[DFT (PBEsol)] Sn2Cs2BrCl5 (Cm): enthalpy of formation = -1.46 eV per atom
[r2SCAN meta-GGA] Rb2H2Te (C2/c): enthalpy of formation = -0.74 eV per atom
[PET-OMat-S (machine-learned potential)] RhTa (P4/nmm): enthalpy of formation = -0.42 eV per atom
[vdW-DF-C09] Al2Cu2Pd2TiTa (P-4m2) (remark: doubtful: it includes the strain energy of another functional's geometry): enthalpy of formation = -0.42 eV per atom